Crystal; Space group; Functional; Density ρ [g/cm^3]; Decomposition energy (negative if stable) [meV per atom]; Density of states at the Fermi level [per eV per atom]
Ra2P; I-42d; r²SCAN+D4; 6.14; 23; 0.18